DFT results

PBEsol gives Na_i in bixbyite In2O3 (charge state +1) a distance from Na to O (the 3 nearest O) of 2.27 Å, a stretching force constant between Na and O (the 3 nearest O) of 1.9 eV/Å², a distance from Na to O (the 4th to 6th nearest O) of 2.32 Å, a stretching force constant between Na and O (the 4th to 6th nearest O) of 1.3 eV/Å², a distance from Na to In (the 4 nearest In) of 2.59 Å and a stretching force constant between Na and In (the 4 nearest In) of 4.4 eV/Å².